DFT results

Task: estimate the HSE06 hybrid DFT result for PbTiO$_3$ (Amm2).
Answer: calculated direct gap E$_g$^dir 3.71 eV, ρ$_{calc}$ 8.00 g/cm3 and ΔE vs. competing phases 24 meV atom⁻¹
Experimentally, PbTiO3 (P4mm) has a density of 7.9 g/cm³ (single crystal).

Task: estimate the r²SCAN+D4 result for YTeCl (P2$_1$/m).
Answer: E$_{form}$ -2.04 eV per atom

Q: What does r2SCAN meta-GGA give for LiMgPdSi (F$\bar{4}$3m)?
A: The average volume per atom is 14.3 A^3/atom.

Q: What does phonons alone in PBEsol, at 300 K give for Ni2Po2Cl (R-3m)?
A: The electron mean free path at 300 K is 7.3 nm.

Task: estimate the r2SCAN meta-GGA result for Rb$_2$K$_2$BeAs$_2$ (R$\bar{3}$m).
Answer: total magnetic moment per atom 0.00 Bohr magnetons per atom

Q: What does r2SCAN meta-GGA give for Li2SrNi2Si2 (R-3m)?
A: The total magnetic moment per atom is 0.00 Bohr magnetons per atom.

Q: What does r²SCAN, of the electrons alone give for TlNbCl$_6$ (C2/c)?
A: The double refraction is 0.100 and the refractive index is 2.101.

Task: estimate the a learned potential, quasi-harmonic to first order, on a structure that the potential relaxed and DFT didn't result for KMgBS$_3$ (P2$_1$3).
Answer: MLIP-predicted CLTE at T = 300 K, averaged over the three axes 20.8 ppm/°C, MLIP-predicted mode-averaged Gruneisen parameter at T = 300 K 1.35, constant-volume temperature derivative of pressure at 300 K from a machine-learned force field 1.97 MPa/K, MLIP-predicted coefficient of thermal expansion α$_a$ at 300 K 20.8 ppm/°C, b-axis CTE at 300 K (ML potential) 20.8 ppm/°C and MLIP-predicted c-axis CTE at 300 K 20.8 ppm/°C